DFT results

| Formula | Case | Theory | Remark | Result |
|---|---|---|---|---|
| Si₀.₅Ge₀.₅(100) with each Si–Ge dimer capped by OH at Si and H at Ge, alternating sides along the row | etch step (*Ge)(*GeH)(*Si)Si(OH) + H2O(g) → (*Ge)(*Si)Si(OH)2 + *GeH2 (H2O breaking the Si-Ge dimer bond), at the Si that starts bonded to O at 1.66, Si at 2.36, Ge at 2.40 and Ge at 2.46 Å, whose 2.46 Å bond breaks, 1.22 nm² cell | HSE06-D3(BJ)//r²SCAN+rVV10 with a ωB97M-V cluster correction | r2SCAN+rVV10 missed its lab check on barriers; one random arrangement of the alloy | activation energy E_a with respect to the adsorbed reactant state 1.40 eV; energy of the transition state with respect to the infinitely separated reactants 0.78 eV; energy barrier for the reverse reaction 1.86 eV |
| a-SiO₂ with a surface OH coverage of 4.1 per nm² | reaction C4H10O3P* + H2 → BuPO3H2 + H* at a full inhibitor layer of butylphosphonic acid (bound by BuPO3H2 + OH* → PC4H10O3* + H2O; 3.4 per nm²), 1.45 nm² cell | rev-vdW-DF2//r²SCAN+rVV10 | r2SCAN+rVV10 missed its lab check on layers' densities and losses; one patch of a glass that a learned potential made; the slab has a lower form | reaction barrier from the adsorbed state 1.50 eV; energy of the transition state with respect to the separated reactants 1.39 eV; ΔE_r for forming the adsorbed products from the non-interacting reactants 0.50 eV; reaction energy including product desorption, relative to the separated reactants 1.70 eV; gaseous product desorption energy 1.20 eV |
| hydroxylated monoclinic ZrO₂ (1̄11) surface with a bridging OH density of 4.5 nm⁻² | reaction O-H* + Ru(dmpd)2 → O-Ru(dmpd)* + Hdmpd (Ru(dmpd)2 = bis(2,4-dimethylpentadienyl)ruthenium), 1.33 nm² cell | rev-vdW-DF2//r²SCAN+rVV10 | r2SCAN+rVV10 missed its lab check on barriers | reaction barrier from the adsorbed state 1.28 eV; energy of the transition state with respect to the separated reactants 0.41 eV |
| clean (110) facet of W | reaction Hf(OiPr)4 → C12H27HfO4* + H* (by C-H scission; Hf(OiPr)4 = tetraisopropoxohafnium) at a full inhibitor layer of butanethiol (bound by BuSH → C4H9* + S* + ½ H2; 2.7 per nm²), 1.48 nm² cell | rev-vdW-DF2//r²SCAN+rVV10 | not checked against measurements; an unconfirmed saddle; its electronic state is in doubt | reaction barrier from the adsorbed state 1.48 eV |